Compound & System & Functional & Remark & Infrared intensity (per cell, field normal to the surface) [km/mol] \\
\hline
a-SiO$_{2}$ (4.1 OH/nm²) & band of the torsion of OH bonded to Si (one mode per cell) at the reacting site after the step O-H* + HfCl4 → O-HfCl3* + HCl, supercell cross-section 1.5 nm² & DFT (PBEsol) & not checked against measurements; one small patch, and a learned potential made the glass; the product may have lower forms; less sure, as it couples to atoms that were held & 0.4 \\